{"formula": "rhombohedral ordered Hf0.75Ti0.25N", "sg": "R-3m, No. 166", "case": "sulfur replacing nitrogen (next to 6 Hf), 1/16 substitution", "xc": "PBE", "substitution energy [eV]": 3.07}